Simulation summary

PBEsol+D3(BJ) run on Li4RbCsBr6 (C2/m) finished: effective mass of electrons = 0.34 m0
r2SCAN meta-GGA run on AlGaIn2SbP3 (P1) finished: effective mass of electrons = 0.13 m0
rVV10 run on ordered Ga2Se0.5S2.5 (Cm) finished: effective mass of electrons = 0.14 m0
DFT (PBEsol) run on Cd5BeS4Se2 (Cm) finished: effective mass of electrons = 0.13 m0
r²SCAN+D3(BJ) run on AsP5 (Cm) finished: effective mass of electrons = 0.29 m0
MGGAC run on ordered MgCl1.5Br0.5 (Pmm2) finished: effective mass of electrons = 0.42 m0
DFT (PBEsol) run on Al2InScN4 (P2/m) (remark: doubtful) finished: effective mass of electrons = 0.54 m0
EV93 run on MgKBN2 (I-4m2) finished: effective mass of electrons = 0.48 m0